{"compound": "clean a-InGaZnO4 slab", "system": "Si atom (in ClH2Si; bonded to 2 H and Cl, and to O of the surface) of reacted SiH2Cl2 (split into ClH2Si (on O and Zn) and Cl (on Ga)), θ = 0.86 nm⁻²", "method": "PBEsol ΔSCF on r2SCAN+rVV10 geometries", "remark": "not checked against measurements; one small patch, and a learned potential made the glass; other products may be lower", "Si 2p3/2 CLS (reference: Si bonded to 2 H and 2 Cl in SiH2Cl2 gas) [eV]": -0.88}